DFT results

Compound & Space group & Functional & Remark & Excess enthalpy over a mechanical mixture of R$\bar{3}$m YbOCl and R$\bar{3}$m LuOCl [meV atom⁻¹] \\
\hline
monoclinic Yb$_3$LuO$_4$Cl$_4$ & Pm & rev-vdW-DF2 & - & -0.039 \\
monoclinic YbLu$_3$O$_4$Cl$_4$ & Pm & B3LYP & doubtful: it includes the strain energy of another functional's geometry & 0.013 \\